Computed values

| Formula | Space group | System | Functional | Density of states within about 0.4 eV of the Fermi energy [states/eV per atom] |
|---|---|---|---|---|
| Ca₂Pd₃AuGa₄ | C222, orthorhombic | - | HSE06 | 0.418 |
| HfAuAl | P-6m2, hexagonal | neutral Au antisite on the Hf site, supercell of 36 atoms | HSE06 | 0.379 |